Calculations on the band of the bend of OH bonded to Si (mixed with the bend of OH bonded to Mo; Mo-O stretch of O bonded to Mo; the higher in wavenumber of 2 such; one mode per cell) at the reacting site after the step O-MoOCl3* + H2O → O-MoOCl2(OH)* + HCl (earlier: MoOCl4 binds at O-H and loses Cl as HCl) on hydroxylated (101) face of α-cristobalite SiO₂ with 4.9 OH nm⁻² present as single silanols (1.6 nm² cell) with r2SCAN+rVV10 (remark: such values missed their lab check in r2SCAN+rVV10; the product may have lower forms) yield a wave number (harmonic) of 1032 1/cm.